| Crystal | Space group | Method | Result |
|---|---|---|---|
| EuNaNb2O6 | Fm-3m, no. 225 | r²SCAN | calculated bandgap 0.0 eV |
| IrV2O5 | Cc | r²SCAN+U | maximum local moment m_max 1.42 Bohr magnetons; saturation magnetization 0.42 T; E(lowest non-FM order) − E(FM) 11 meV per magnetic atom |
| AlAs3Ga2MgS2Zn | R3m, no. 160 | HSE | V/N 22 A^3/atom |
| CdF2ORb2 (013) surface | Immm, no. 71 | r²SCAN | E_surf 0.3 J m-2 |